Simulation summary

HSE06 predicts that V_O + H near the interface of amorphous SiO2 on beta-Ga2O3(-201) (1.0 Å into β-Ga2O3 from interface 1) (remark: one site in one model; shallow levels aren't counted; the passivant doesn't stay bonded at the defect; its depth differs with its charge) has a most stable charge state q with Fermi level at the valence-band maximum of β-Ga2O3 of 3 e and a stable charge with the Fermi level at the CBM of β-Ga2O3 of 1 e.
HSE06 predicts that an O vacancy with 2 N in place of 2 O beside it near the interface of amorphous Al2O3 on β-Ga2O3(-201) (1.1 angstroms inside the Al2O3 (amorphous) from interface 1) (remark: one site in one model; shallow levels aren't counted; involves a charge at which two N have bonded as N2 or its anion; the defect moves or rebonds away from this site; includes a wider rearrangement of the stack; a more oxidized form may be more stable) has a most stable charge state q with Fermi level at the valence-band maximum of β-Ga2O3 of 4 e and a stable charge with the Fermi level at the CBM of β-Ga2O3 of 0.00 e.